Computed values

Crystal & Theory & Remark & Valence band maximum relative to the vacuum level [eV] & Conduction band minimum relative to the vacuum level [eV] \\
\hline
bare AlN(10-10) & HSE06+D3(BJ)//r²SCAN+rVV10 & a thin slab's edges, which may be those of its other face & -6.30 & -2.43 \\